Computed values

Cd$_4$Zn$_2$S$_5$Se (No. 1) | HISS | harmonic mean of the directional hole effective masses 0.388 m_0 | E$_{mix}$ (ref. Zn$_6$S$_5$Se and Cd$_6$S$_5$Se, both C222) 8.384 meV per atom
CdPbSe$_2$ (No. 186) | r²SCAN | harmonic mean of the directional hole effective masses 1.266 m_0
Na3SbO4 (P4122) | r²SCAN (remark: doubtful) | harmonic mean of the directional hole effective masses 7.056 m_0
Na$_5$HCl$_4$ (No. 139) | TPSS | harmonic mean of the directional hole effective masses 3.170 m_0
AgNa$_3$Fr$_4$S$_4$ (No. 12) | HSE06 | harmonic mean of the directional hole effective masses 1.247 m_0
AgLiSrO$_2$ (No. 115) | GGA-PBEsol | harmonic mean of the directional hole effective masses 0.785 m_0
MoWS$_3$Te (No. 6), free-standing 2D crystal, 2-layer-thick film | r2SCAN+rVV10 | harmonic mean of the directional hole effective masses 2.739 m_0
PtSn$_2$Se$_6$ (No. 162) | rVV10 | harmonic mean of the directional hole effective masses 0.130 m_0 | G$_H$ 17.81 GPa | VRH Young's modulus 45.83 GPa | second-order elastic constant C$_{11}$ 107.9 GPa | second-order elastic constant C$_{12}$ 28.64 GPa
ZnCu$_2$Br$_4$ (No. 111) | GFN1-xTB (tight binding) (remark: doubtful) | harmonic mean of the directional hole effective masses 3.390 m_0
Mo$_3$S$_3$SeTe$_2$ (No. 8) | rVV10 | harmonic mean of the directional hole effective masses 1.030 m_0 | G$_H$ 27.77 GPa | VRH Young's modulus 69.89 GPa | Poisson's ratio from the Hill-averaged bulk and shear moduli 0.259
PbSnLa$_2$Cs$_2$F$_{12}$ (No. 143) | r²SCAN (remark: doubtful) | harmonic mean of the directional hole effective masses 6.116 m_0
GaAlNa$_2$P$_2$H$_2$ (No. 8) | r²SCAN | harmonic mean of the directional hole effective masses 0.730 m_0 | E$_{mix}$ (ref. NaAlPH and NaGaPH, both P63mc) 1.675 meV per atom